P on In's site near the interface of Al2O3 on In-terminated InP(001), 0.4 Å into the InP from interface 1, the upper cation-terminated (001) face of InP against Al2O3, at a site bonded to 3 O + 2 P
functional: HSE06
remark: one site in one model; a metastable level; a charge may be bound only by the small cell; this method missed its lab check
optical (vertical) defect level for charge +1 → 0, referenced to the valence band edge of InP: 1.09 eV
lattice relaxation energy following the vertical +1 → 0 transition: 0.54 eV
optical (vertical) defect level for charge 0 → +1, referenced to the valence band edge of InP: 0.14 eV
lattice relaxation energy following the vertical 0 → +1 transition: 0.42 eV
total mass-weighted displacement, +1/0: 4.5 amu^½ Å